First-principles data

compound	functional	remark	result
BaZrxGe1−xO3 (x = 0.25)/YScxLu1−xO3 (x = 0.25) heterojunction, coherently strained to (001)-oriented KNbO3	a dielectric-dependent hybrid + SOC	this method failed a lab check: barrier for electrons	CBO (YSc0.25Lu0.75O3 relative to BaZr0.25Ge0.75O3) 3.654 eV
Pb(111) on a Sr-terminated SrHfO3(101) substrate	r2SCAN+rVV10 with HSE06 band edges	-	Schottky barrier height for electrons 2.92 eV
amorphous La0.5Tb0.5O1.09N0.27 on Si	r2SCAN with hybrid band edges	a learned potential made the glass; this method failed its lab check; 4f levels left out	CBO (La0.5Tb0.5O1.09N0.27 relative to Si) 1.072 eV; VBO (Si relative to La0.5Tb0.5O1.09N0.27) 1.227 eV
Cu2GeTe3(010) (Imm2) with a Ti5Si4(100) (P41212) overlayer	r2SCAN+rVV10	-	work of separation per unit area 2.07 J/m^2; shortest interfacial contact distance 2.31 Å; V_CPD -0.82 eV
ScAlN2(100) (Pmc21) [wurtzite (11-20)] with a BaZnO2(0001) (P3121) overlayer	r2SCAN+rVV10	-	work of separation per unit area 2.29 J/m^2; shortest interfacial contact distance 1.90 Å; interfacial dipole -0.15 eV
crystalline Mo3Ag/a-HfSiO4 stack, with 2 O/nm² at the interface	r2SCAN with HSE06 band edges	a learned potential made the glass; doubtful	Schottky barrier height for holes 4.06 eV
ZrNi2Si2/AlGaSb2(001) interface	r²SCAN	-	interfacial energy γ 0.82 J/m^2
Al/SiGe(110) interface	r2SCAN with HSE06 band edges	-	Schottky barrier height for electrons 0.81 eV; Schottky barrier height for holes 0.22 eV
largely disordered Cu3Hf/a-ZrO2 stack, with 4.5 O/nm² at the interface	r2SCAN with HSE06 band edges	a learned potential made the glass; doubtful	Schottky barrier height for holes 4.167 eV
PbRh on amorphous Al2O3	r2SCAN with HSE06 band edges	a learned potential made the glass; doubtful	Schottky barrier height for holes 4.133 eV
BAs(110) (F-43m) with a SrCaGe(001) (Pnma) overlayer	r2SCAN+rVV10	-	work of separation per unit area 0.99 J/m^2; shortest interfacial contact distance 2.45 Å; interfacial dipole -2.40 eV
NiPS3(001) (C2/m) with a LaBO3(011) (Pnma) overlayer	r2SCAN+rVV10	-	work of separation per unit area 0.45 J/m^2; shortest interfacial contact distance 3.02 Å; interfacial dipole -0.23 eV
Pm-3m SrTl(111) on P63/mmc V2AlC(0001)	r2SCAN+rVV10	-	work of separation per unit area 2.69 J/m^2; shortest interfacial contact distance 2.86 Å; V_CPD -1.38 eV
W(110) on a Sr2TiO4(001) substrate	r2SCAN+rVV10	the interface didn't stay intact; this method failed a lab check: a work of adhesion's change between two substrates	interface separation energy 1.44 J/m^2; W_adh (upper limit 2 × metal surface energy) 1.44 J/m^2; contact angle 129 degrees
1L WSe2 with a CaZrO3(010) (Pnma) overlayer	r2SCAN+rVV10	this method missed its lab check	optical dielectric constant of the film along the surface normal 4.23
a-Sc0.7Zr0.3O1.65 on Si	dielectric-dependent PBE0	a learned potential made the glass; this method failed its lab check	calculated gate dielectric bandgap 5.825 eV